Computed values

a shorted capacitor of polar (Pca21) Hf0.5Zr0.5O2 (001) between Ni(001) electrodes, 4 cation planes thick, ordered alloy, fcc Ni strained to fit the film, abrupt single-domain model, polarization counted from cubic fluorite, at the interface that the polarization points away from by r2SCAN+rVV10 (remark: not checked against measurements) → height of the first electrode layer above the film's outermost cations 2.78 Å, buckling of the first electrode layer 0.35 Å, electrode Bader charge (half nearest the interface) 2.32 e/nm², mean magnetic moment in the electrode's first plane 0.79 μB, Bader atomic charge averaged over the film's outermost O atoms -1.22 e, greatest out-of-plane protrusion of the film's O atoms past its interfacial cation layer 1.30 Å
WSi2 (I4/mmm), Hf diffusion by exchange with a vacancy, substitutional on the W site, paired with V_W by DFT-r2SCAN (remark: this method missed its lab check; may not be converged with the cell's size; an upper bound) → activation energy of diffusion at a fixed vacancy concentration 6.90 eV
gas-phase oxidative addition IrCp(CO) + Cl2 → IrCpCl2(CO) by CCSD(T)//ωB97X-D3(BJ) (remark: the same calculation in ωB97M-V missed its lab check on transition metals' reaction enthalpies; strong spin-orbit coupling is left out) → ΔH_rxn at 298 K -414.8 kJ/mol
GaN:Zn,Si (8.33 and 8.33 cat%, respectively), layered hexagonal structure with the layers fixed flat, in-plane lattice fixed to that of wurtzite (0001) at +2% biaxial strain, one Ga40Zn4Si4N48 special quasirandom structure by DFT-PBEsol (remark: not checked against measurements) → cell parameter a 3.231 Å, lattice constant c 4.822 Å
P21/c ZrO2 with 12.5% of the cations replaced by Ce, on a (111) polar-phase template at +2% epitaxial strain, in its own energetically favored orientation, one Zr28Ce4O64 quasirandom configuration by HSE06 on r2SCAN+rVV10 geometries (remark: not checked against measurements) → total energy difference with respect to the Pca2_1 ferroelectric film 1.6 meV per formula unit
a-InGaO (In:Ga = 2:1), In atom (bonded to 5 O at 2.06 to 2.17 Å), pristine, quenched model 6 by DFT-r2SCAN (remark: such values missed their lab check, which had only other elements; a learned potential made the glass) → ¹¹⁵In quadrupolar coupling constant C_Q -267 MHz, EFG tensor asymmetry 0.49
bare Mo(110) surface, band of the wag of H bonded to Mo and Si (mixed with the motion of the slab's own bonds; one mode per cell) at the reacting site after the step Si2H6 → SiH3* + SiH3*, simulation cell of 1.1 nm² by rev-vdW-DF2 (remark: not checked against measurements; the product may have lower forms) → absolute IR intensity A per cell (E-field perpendicular to the surface) 1.1 km/mol
a free-standing (-111) film of 6 cation layers cut from monoclinic (P21/c) HfO2, with 2 H2O taken up on each face, doped with 2 La for Hf and 1 O vacancy per 44 Å² cell, dopants in the outermost cation layer by LDA on r2SCAN+rVV10 geometries (remark: the same calculation in r2SCAN+rVV10 missed its lab check; includes a lasting rearrangement of the host) → E_seg(La) relative to mid-slab sites (negative if the segregated site is preferred) -1.115 eV per La